First-principles data

Mo-site Hf in free-standing 2H-MoS2 single layer by dielectric-dependent range-separated hybrid r2SCAN (remark: such values missed their lab check) => (0/+) thermodynamic transition level above the valence band edge 0.28 eV, (0/+) thermodynamic transition level below the conduction band edge 2.48 eV, (+1/0) charge transition level relative to the vacuum level -6.38 eV, (-/0) thermodynamic transition level above the valence band edge 1.18 eV, (-/0) thermodynamic transition level below the conduction band edge 1.57 eV, (0/-1) charge transition level relative to the vacuum level -5.48 eV
cubic strontium titanium trioxide, hydrogen substitutional on oxygen (H_{O}) by r2SCAN with HSE06 band edges + a hydrogenic model with r2SCAN's band mass (remark: the host's gap is unsure; this method missed its lab check) => (0/+) thermodynamic transition level above the valence band edge 3.33 eV, (0/+) thermodynamic transition level below the conduction band edge 0.00 eV